Crystal	Space group	System	Method	Remark	Result
β-Ga2O3	C2/m	C on O's site next to N on O's site, charge 0, spin 1/2, on the O site with 3 Ga at a mean 1.87 Å and the O site with 3 Ga at a mean 1.87 Å, about Cs symmetry, nucleus: Ga with 3 O at 1.83 to 1.84 Å and 1 N at 1.97 Å, 2.75 Å from the atom with the most spin, mean of 2 alike	HSE06	this charge is never the stable one	quadrupole coupling eQVzz/h of ⁶⁹Ga -19.0 MHz; field-gradient asymmetry η 0.69; net spin on the atom (in its Voronoi cell) 0.024 electrons; net s spin on the atom (in its PAW sphere) 0.009 electrons; net p spin on the atom (in its PAW sphere) 0.017 electrons; net d spin on the atom (in its PAW sphere) 0.004 electrons
wurtzite GaN	P63mc	O on N's site next to a vacancy of Ga, charge +1, spin 3/2, about Cs symmetry, nucleus: Ga with 4 N at 1.93 to 1.95 Å, 1.94 Å from the atom with the most spin, mean of 2 alike	r2SCAN on HSE06 geometries	a state with opposed spins is lower; the ground state is unsure	quadrupole coupling eQVzz/h of ⁶⁹Ga 11.9 MHz; net spin on the atom (in its Voronoi cell) -0.006 electrons
InGaZnO4	P2/m	Ga on Zn's site next to interstitial O, Ga and Zn ordered in rows, charge 0, spin 1/2, about C1 symmetry, nucleus: Ga with 5 O at 1.82 to 2.25 Å, 4.21 Å from the atom with the most spin	HSE06	this charge is never the stable one	quadrupole coupling eQVzz/h of ⁶⁹Ga 19.7 MHz; field-gradient asymmetry η 0.32; net spin on the atom (in its Voronoi cell) 0.003 electrons; net s spin on the atom (in its PAW sphere) 0.001 electrons; net p spin on the atom (in its PAW sphere) 0.003 electrons; net d spin on the atom (in its PAW sphere) 0.001 electrons